compound; space group; method; result
Cr₃Mg₄N₈Ti; No. 166; DFT-PBEsol; "density 4.72 g/cm³; energy above competing phases 104 meV/atom; states at Fermi level 0.48 per eV per atom"
Ba₃FeO₈Si₂; No. 12; DFT (r2SCAN); "density 5.38 g/cm³; energy above competing phases 42 meV/atom; cohesive energy 6.01 eV/atom"
Si₂TaZr₂; No. 71; DFT (r2SCAN); "density 7.75 g/cm³; energy above competing phases 139 meV/atom; cohesive energy 6.48 eV/atom; states at Fermi level 0.69 per eV per atom"
Be₄O₅Sr; No. 14; DFT (r2SCAN); "density 3.49 g/cm³; cohesive energy 6.04 eV/atom"